HSE06 + spin-orbit coupling run on CuPt-ordered In2AsP (R3m) finished: intrinsic a-axis thermopower at 600 K = -432 μV/K, intrinsic a-axis thermopower at 900 K = -283 μV/K, thermoelectric power of the undoped crystal parallel to the c axis at 600 K = -561 μV/K, thermoelectric power of the undoped crystal parallel to the c axis at 900 K = -360 μV/K
r2SCAN + spin-orbit coupling run on OSeZn₂ (I4̄2d, #122) (remark: The undoped crystal's own electrons and holes change the coefficient by 10 μV/K or more up to 10¹⁸ per cm³ at 900 K, and the second set's often at heavier doping and lower temperature too. Those values hang on the gap, and on giving electrons and holes the same relaxation time. r2SCAN usually makes a gap too narrow. HSE06 gives these bands a gap of 1.80 eV) finished: intrinsic a-axis thermopower at 900 K = -556 μV/K, thermoelectric power of the undoped crystal parallel to the c axis at 900 K = -468 μV/K